formula, symmetry, case, functional, remark, E_f [eV]
orthorhombic AsIn6P2Sb3, "Pmm2, No. 25", "V_In^{0} (site 2 of 6), relative to the pure elements, supercell of 24 atoms", r2SCAN+D3(BJ)-ATM+SOC, doubtful: it includes the strain energy of another functional's geometry, 3.14
cubic YZn4Zr, "F-43m, No. 216", "V_Zr^{0}, relative to the pure elements, supercell of 24 atoms", r2SCAN+SOC, -, 0.74
Ti4Mo3Al9, P4/mmm, "neutral Ti vacancy (site 3 of 3), 32-atom cell, from the pure elements", MS-PBEl, doubtful: it includes the strain energy of another functional's geometry, 1.62
trigonal Hf2S4Se2Sn, "P3m1, No. 156", "Sn_Hf^{0} (next to 3 S and 3 Se), relative to the pure elements, supercell of 36 atoms", DFT-LDA, doubtful: it includes the strain energy of another functional's geometry, 3.68
tetragonal BaIn2Te4, "P4/nbm, No. 125", "V_In^{0} (site 1 of 2), relative to the pure elements, supercell of 28 atoms", r2SCAN+D4, doubtful: it includes the strain energy of another functional's geometry, 3.34
MgHf4N5, I4/m, "neutral H interstitial, 30-atom cell, from the pure elements", PET-OMAD-S (machine-learned potential), -, 1.43
trigonal Hf3S3Se2Te, "P3m1, No. 156", "S_Te^{0}, relative to the pure elements, supercell of 36 atoms", r2SCAN+D3(BJ), -, -1.44
RhBiS2, R-3m, "neutral S-on-Rh antisite, 28-atom cell, from the pure elements", r2SCAN meta-GGA, -, 3.46
rhombohedral Cr2O6ScV, "R3, No. 146", "Sc_Cr^{0} (site 2 of 2), relative to the pure elements, supercell of 40 atoms", HSE06 hybrid DFT, -, -3.17
tetragonal Al2In3Sb5, "I-4m2, No. 119", "V_Sb^{0} (next to 2 Al and 2 In), relative to the pure elements, supercell of 30 atoms", r2SCAN+rVV10, doubtful: it includes the strain energy of another functional's geometry, 3.16
monoclinic C2Ge3Si3Sn2, "C2, No. 5", "V_Si^{0} (site 1 of 2), relative to the pure elements, supercell of 30 atoms", MS2, doubtful: it includes the strain energy of another functional's geometry, 1.57
In4Al2N5As, Cm, "neutral Al vacancy (4-fold site), 36-atom cell, from the pure elements", DFT (PBEsol), -, 6.31
Y4AuAsSe2, P2/m, "neutral Au vacancy, 32-atom cell, from the pure elements", DFT (PBEsol), -, 1.60
monoclinic IrLi2MgO4, "P2/m, No. 10", "V_Mg^{0}, relative to the pure elements, supercell of 32 atoms", DFT (PBEsol), -, 5.16
monoclinic AlAsIn7P7, "Pm, No. 6", "As_P^{0} (site 2 of 7), relative to the pure elements, supercell of 32 atoms", r2SCAN meta-GGA, -, 0.06
PbC2N2S2, C2/c, "neutral C vacancy, 28-atom cell, from the pure elements", SevenNet-l3i5 (machine-learned potential), -, 1.18
triclinic Br2PdSe6, "P-1, No. 2", "V_Br^{0}, relative to the pure elements, supercell of 27 atoms", rVV10, -, 2.31
Cs2PdH4, P42/mnm, "neutral H interstitial, 28-atom cell, from the pure elements", MACE-MPA-0 (machine-learned potential), -, 0.44
tetragonal Al2AsP, "P-4m2, No. 115", "As_P^{0}, relative to the pure elements, supercell of 32 atoms", DFT (PBEsol), -, 0.28
Mg2HfGa5, P-1, "neutral Hf vacancy, 32-atom cell, from the pure elements", DFT (PBEsol), doubtful, 1.76
monoclinic Mo2S8TaW, "Pm, No. 6", "V_S^{0} (site 5 of 8), relative to the pure elements, supercell of 24 atoms", r2SCAN+D3(BJ), -, 3.64
tetragonal Ge9Si2Sn, "P-4m2, No. 115", "F_i^{0}, relative to the pure elements, supercell of 48 atoms", HSE06 hybrid DFT, doubtful: it includes the strain energy of another functional's geometry, -1.55
tetragonal GaIn9Sn2, "P4/mmm, No. 123", "In_Sn^{0}, relative to the pure elements, supercell of 24 atoms", HSE06 hybrid DFT, doubtful: it includes the strain energy of another functional's geometry, -0.15
tetragonal Ga3InLa2Zn4, "P-4m2, No. 115", "N_i^{0}, relative to the pure elements, supercell of 30 atoms", r2SCAN meta-GGA, -, 0.30
TaFe2Al, P4/mmm, "neutral Fe vacancy, 32-atom cell, from the pure elements", DFT (PBEsol), -, 1.70
Cd5ZnS3Se3, P3m1, "neutral S-on-Se antisite (site 3 of 3), 36-atom cell, from the pure elements", DFT (PBEsol), -, -0.21
triclinic In3Rh7, "P-1, No. 2", "V_In^{0} (next to 12 Rh), In-rich environment, 30 atoms per supercell", rev-vdW-DF2, doubtful: it includes the strain energy of another functional's geometry, 2.86
tetragonal CaCoIrSi2, "I-4m2, No. 119", "V_Si^{0}, relative to the pure elements, supercell of 25 atoms", DFT-LDA, doubtful: it includes the strain energy of another functional's geometry, 3.97
rhombohedral AlNTi2, "R3m, No. 160", "V_Ti^{0} (site 1 of 2), relative to the pure elements, supercell of 28 atoms", MS-B86bl, doubtful: it includes the strain energy of another functional's geometry, 3.64
TaWMo4P6, P1, "neutral P-on-Mo antisite (site 3 of 4), 36-atom cell, from the pure elements", r2SCAN meta-GGA, -, 3.92
monoclinic As4B5Ga3N4, "Cm, No. 8", "Ga_As^{0} (site 4 of 4), relative to the pure elements, supercell of 32 atoms", r2SCAN+rVV10, -, -0.16
monoclinic AgAu6Sn5, "Pm, No. 6", "V_Sn^{0} (site 5 of 5), relative to the pure elements, supercell of 24 atoms", DFT-LDA, doubtful: it includes the strain energy of another functional's geometry, 1.94